Computed values

According to r2SCAN, Al4CO4 (space group Cmc21) has a highest mode slope of 6.8 cm-1/GPa, a highest mode Gruneisen parameter of 0.99, a least Gruneisen parameter of modes from 50 cm-1 of -1.4 and a bulk modulus of 134 GPa. According to r2SCAN, alpha-NbO2 (space group I41/a) has a mean linear thermal expansion (200 K) of 1.1 ppm/K, a mean linear thermal expansion (300 K) of 2.1 ppm/K, a mean linear thermal expansion (400 K) of 2.7 ppm/K, a mean linear thermal expansion (500 K) of 3.0 ppm/K, a mean linear thermal expansion (700 K) of 3.3 ppm/K and a mean linear thermal expansion (1000 K) of 3.5 ppm/K. At the r2SCAN level, Li2TaNbO6 (space group P4mm) shows an elastic constant (C11) of 287 GPa, an elastic constant (C12) of 86.2 GPa, an elastic constant (C13) of 85.8 GPa, an elastic constant (C33) of 164 GPa, an elastic constant (C44) of 42.9 GPa and an elastic constant (C66) of 134 GPa. According to r2SCAN, KZn4Sb3O12 (space group R3) has a mean phonon frequency (K) of 129 cm-1, a mean phonon frequency (Zn) of 187 cm-1, a mean phonon frequency (Sb) of 239 cm-1 and a mean phonon frequency (O) of 462 cm-1. According to r²SCAN+U, BaGdFe2O5 (space group Pmma) (T = 300 K) has a lattice thermal conductivity within one 100 nm grain (a) of 2.5 W/(m K), a lattice thermal conductivity within one 100 nm grain (b) of 3.5 W/(m K) and a lattice thermal conductivity within one 100 nm grain (c) of 2.2 W/(m K). According to r2SCAN, LaMnOSe2 (space group C2/m) (at 600 K) (remark: metallic, and in good metals electrons carry most of the heat; the lattice part leaves out scattering by electrons, so may be too high) has a lattice thermal conductivity within one 100 nm grain (a) of 1.6 W/(m K), a lattice thermal conductivity within one 100 nm grain (b) of 1.7 W/(m K) and a lattice thermal conductivity within one 100 nm grain (c) of 1.2 W/(m K). According to r²SCAN+U+rVV10, NiMn2O8 (space group P-3) has an energy above hull of 381 meV/atom and a density of 3.44 g/cm³. At the HSE06 + SOC level, CB electrons in I-Cu2WS4 shows a highest power factor over relaxation time (300 K) of 7.8 ×10¹⁰ W/(m K² s), a highest power factor over relaxation time (600 K) of 22 ×10¹⁰ W/(m K² s) and a highest power factor over relaxation time (900 K) of 28 ×10¹⁰ W/(m K² s). At the r2SCAN level, Tl3AsO4 (space group P63) (at 300 K) shows a cubic forces at classical thermal displacements percent of harmonic of 18, a four phonon percent of heat carrying phonons scattering of 28 and a tunnelling percent of conductivity of 26. At the r²SCAN + SOC level, holes in AgBiSCl2 (space group Cmcm) (remark: The undoped crystal's own electrons and holes change the coefficient by 10 μV/K or more up to 10¹⁹ per cm³ at 900 K, and the second set's often at heavier doping and lower temperature too. Those values hang on the gap, and on giving electrons and holes the same relaxation time. r2SCAN usually makes a gap too narrow. HSE06 gives these bands a gap of 1.55 eV) shows a Seebeck coefficient at 300 K (doping 1e+18 per cm³) of 562 μV/K, a Seebeck coefficient at 300 K (doping 1e+19 per cm³) of 368 μV/K, a Seebeck coefficient at 300 K (doping 1e+20 per cm³) of 201 μV/K and a Seebeck coefficient at 300 K (doping 1e+21 per cm³) of 91 μV/K. At the r2SCAN level, BiRuS (space group P21/c) shows a rms displacement along one axis at 0 K (Bi) of 0.029 Å, a rms displacement along one axis at 0 K (Ru) of 0.031 Å and a rms displacement along one axis at 0 K (S) of 0.044 Å. At the r2SCAN level, LaPtSi2 (space group Cmcm) shows a resistivity at 300 K (a) of 16 μΩ cm, a resistivity at 300 K (b) of 34 μΩ cm and a resistivity at 300 K (c) of 16 μΩ cm.